Calculated properties

| Compound | Space group | Case | Functional | Calculated gap between the highest occupied and lowest unoccupied levels [eV] |
|---|---|---|---|---|
| tetragonal ordered InP0.5As0.5 | P-4m2 | Pb at the In position (next to 4 P), with 6.25% lead | DFT-PBE | 0.000 |
| monoclinic ordered InP0.375As0.625 | Pm | neutral As vacancy (site 2 of 5), cell size N_atoms = 32 | r²SCAN+D3(BJ) | 0.000 |